{"compound": "chalcopyrite MgSnAs₂(1 1 0)", "space_group": "I-42d", "system": "6.5 Å film", "method": "PBE", "valence band maximum below the vacuum level [eV]": 5.1}
{"compound": "Bi₂Sb₂SeSTe₄", "system": "2D slab", "method": "PBE", "remark": "doubtful", "valence band maximum below the vacuum level [eV]": 5.7}
{"compound": "Mg2Zn4S3Te3", "space_group": "Cm", "system": "(010) surface, 12.4 Å film", "method": "PBEsol", "valence band maximum below the vacuum level [eV]": 5.5}
{"compound": "Li₃Sb (lithium antimonide)", "space_group": "P6₃/mmc", "system": "(11-20) slab, 9.1 Å film", "method": "LDA", "valence band maximum below the vacuum level [eV]": 4.2, "experiment": "Li3Sb (α, Na3As type, P63/mmc): ionisation energy = 3.9 eV (photoemissive threshold)"}
{"compound": "GeSi₃(1 0 0)", "space_group": "C2/m", "system": "12.7 Å film, hydrogen-capped", "method": "PBE", "valence band maximum below the vacuum level [eV]": 4.7}
{"compound": "tetragonal silver indium sulfide(1 1 0)", "system": "4.1 Å film", "method": "PBEsol", "valence band maximum below the vacuum level [eV]": 6.1}
{"compound": "β-silicon nitride(0001)", "system": "7.3 Å film", "method": "PBEsol", "valence band maximum below the vacuum level [eV]": 5.8}
{"compound": "LiAlO2", "space_group": "P41212", "system": "(001) surface, 14.1 Å film", "method": "PBEsol", "valence band maximum below the vacuum level [eV]": 6.4}
{"compound": "In₂SeS", "space_group": "P3m1", "system": "2D slab, 2 layers", "method": "HSE06@PBE", "valence band maximum below the vacuum level [eV]": 6.2}
{"compound": "CdZn₂O₃(11-20)", "space_group": "P3m1", "system": "8.4 Å film", "method": "PBE", "valence band maximum below the vacuum level [eV]": 5.7}
{"compound": "CsKBr₂(11-20)", "space_group": "R-3m", "system": "9.9 Å film", "method": "WC", "valence band maximum below the vacuum level [eV]": 5.5}
{"compound": "hexagonal zinc telluride(10-10)", "space_group": "P6₃mc", "system": "11.1 Å film", "method": "HSE06@PBE", "valence band maximum below the vacuum level [eV]": 5.6, "experiment": "ZnTe (cubic): ionisation energy = 5.76 eV (298 K, photoelectric threshold)"}
{"compound": "Ga4PAs2Sb", "space_group": "Cm", "system": "(010) surface, 10.3 Å film", "method": "r2SCAN+D3(BJ)", "valence band maximum below the vacuum level [eV]": 5.1}
{"compound": "BaMgC2O6", "space_group": "R-3m", "system": "(11-20) surface, 5.1 Å film", "method": "r2SCAN", "valence band maximum below the vacuum level [eV]": 6.7}
{"compound": "InN (indium nitride)", "system": "(10-10) slab, 6.2 Å film", "method": "HSE06", "valence band maximum below the vacuum level [eV]": 5.7}
{"compound": "hexagonal gallium phosphide(11-20)", "system": "7.7 Å film", "method": "PBE", "valence band maximum below the vacuum level [eV]": 5.5, "experiment": "GaP (F-43m): ionisation energy = 6.05 eV"}